DFT results

| crystal | symmetry | system | theory | remark | result |
|---|---|---|---|---|---|
| monoclinic CNb2O2Se (100) surface | P21 | 5.4 Å thick | HSE06@PBE | - | calculated min. direct gap 2.103 eV |
| tetragonal CdMgTe2 (110) surface | I-42d | 9.1 Å thick | LDA | - | ionization potential 5.79 eV |
| orthorhombic CoGe2Ni (010) surface | Pmc21 | 17.8 Å thick | PBE | - | N(E) within ~0.2 eV of E_F 0.390 states/eV per atom |
| trigonal AlCo2Si2 (11-20) surface | P-3m1 | 5.8 Å thick | PBE | - | electron work function 4.73 eV |
| 2H-NbS2 | - | sheet, layer count 4 | rVV10 | - | energy of cleavage 0.46 J m-2 |
| orthorhombic Al4MoRu (100) surface | Cmmm | 9.1 Å thick | PBE | - | electron work function 4.34 eV |
| tetragonal Al4CuRu | I422 | Zn_{Cu}, 1 in every 4 substituted | PBEsol | - | cell parameter a 5.980 Å; c 5.072 Å; average of the 10 shortest interatomic distances from the doping site 2.601 Å; ΔV_atom/V_atom 0.360 % |
| rhombohedral Al3GaO6 | R3 | - | PBEsol | - | ε_∞ (isotropic average) 3.519; long-wavelength refractive index n_∞ averaged over polarisation directions 1.876; signed birefringence (n_ε − n_ω) -0.017 |
| MoSeTe | - | sheet | HSE06@PBE | - | ionization potential 5.11 eV |
| monoclinic NbS6SnV | Cm | Va_{S}^{0} (next to 2 Nb and 1 Sn), 27-atom supercell | r2SCAN+D3(BJ) | - | N(E) within ~0.4 eV of E_F 0.303 states/eV per atom; near-E_F spin polarization 23.25 %; net spin magnetisation per cell 4.984 μB; maximum local spin moment 1.325 μB |
| orthorhombic Al2BGaNP3 | Amm2 | O_{N}, 1 in every 4 substituted | MACE-MPA-0 (machine-learned potential) | - | energy of substitution -2.67 eV |
| rhombohedral Cd5S3SeTe (11-20) surface | R3m | 6.4 Å thick | PBE | doubtful: it includes the strain energy of another functional's geometry | surface energy 0.28 J m-2 |
| orthorhombic HfO2 (001) surface | Pbca | 10.2 Å thick | PBE | - | surface energy 1.57 J m-2 |
| hexagonal MoRu6W | P-6m2 | W_{Ru}^{0} (site 2 of 2), 24-atom supercell | PBEsol | - | N(E) within ~0.4 eV of E_F 0.886 states/eV per atom |
| Ga6Te2SeS3 | - | sheet | LDA | - | electron affinity χ 4.11 eV |
| tetragonal As2CuNiSr (100) surface | I-4m2 | 4.1 Å thick | PBEsol | - | nearest-neighbor distance averaged over all atoms 2.453 Å; extent of the slab's atomic coordinates along the surface normal 3.090 Å; minimum distance between any two atoms 2.321 Å |
| trigonal AsIn2N (11-20) surface | P3m1 | 7.7 Å thick | PBEsol | - | calculated E_gap 0.38 eV |
| hexagonal Ca4Sb2Se | P-6m2 | - | PBE | - | calculated largest E_g near the Fermi energy 1.119 eV; calculated energy gap between occupied and unoccupied states 1.119 eV |
| MoReS6W | - | sheet | r2SCAN | doubtful | N(E) within ~0.4 eV of E_F 0.461 states/eV per atom |
| TaWMo | - | (010) film, about 14 Å thick (on the ordered crystal's own axes), with Ru for the outermost Mo | PBEsol | - | calculated E_gap 0.00 eV |
| monoclinic O6Si2Ti | C2 | Vac_{O}^{0} (site 3 of 3), pure-element reservoirs, 36-atom supercell | PBE | - | formation enthalpy 5.47 eV |
| MgCdSe2 | I-42d | - | PBEsol | - | cell parameter a 6.028 Å; c 11.96 Å |
| monoclinic O3SnZn | C2/m | - | rigid-ion Morse (force field) | - | volume per atom 12.1 A^3/atom |
| rhombohedral GeSn (0001) surface | R-3m | hydrogen-terminated film, 7.1 Å thick | PBEsol | - | electron affinity χ 4.46 eV |